cubic InRhMn2 (No. 216), using the Mn2CoIn cell parameters
functional: r2SCAN meta-GGA
remark: without LO-TO splitting
maximum zone-center phonon frequency (no LO-TO splitting): 264 cm-1

rhombohedral TaBS (No. 166), using the TaBSe cell parameters
functional: rVV10
remark: without LO-TO splitting
maximum zone-center phonon frequency (no LO-TO splitting): 609 cm-1

SrLi2PtPb (I4mm)
functional: MACE-MPA-0 (machine-learned potential)
remark: without LO-TO splitting
maximum zone-center phonon frequency (no LO-TO splitting): 323 cm-1

Ti2GaAl3 (R-3m)
functional: r2SCAN meta-GGA
remark: without LO-TO splitting
maximum zone-center phonon frequency (no LO-TO splitting): 546 cm-1